Computed values

crystal & space group & functional & remark & mixing enthalpy with respect to I$\bar{4}$m2 Zr$_{2}$SnSiO$_{8}$ and I$\bar{4}$m2 Ti$_{2}$SnSiO$_{8}$ [meV atom⁻¹] \\
\hline
ZrTiSnSiO8 & I-4m2 & RPBE & doubtful: it includes the strain energy of another functional's geometry & 32.40 \\